[DFT-HSE06] Ag2SO2 [Fdd2, no. 43] (remark: doubtful: it includes the strain energy of another functional's geometry): energy of mixing from Ag2O3 and Ag2S3 in the Fdd2 structure = 89.11 meV/atom